## Hf5Mn4Fe in P4/mmm
DFT (r2SCAN) results
elastic stiffness constant C11: 196 GPa
elastic stiffness constant C12: 58.6 GPa
elastic stiffness constant C13: 62.6 GPa
elastic stiffness constant C33: 114 GPa
elastic stiffness constant C44: 63.1 GPa
elastic stiffness constant C66: 72.7 GPa

## AgYSrTeSe2 in Cmcm
r²SCAN+rVV10 results
VB1–VB2 splitting: 0.07 eV